Calculated properties

crystal; symmetry; theory; remark; E_mix (ref. KN3 and NaN3, both R-3m) [meV atom⁻¹]
KNa2N9; C2/m; HSE06 hybrid DFT; doubtful: it includes the strain energy of another functional's geometry; 5.843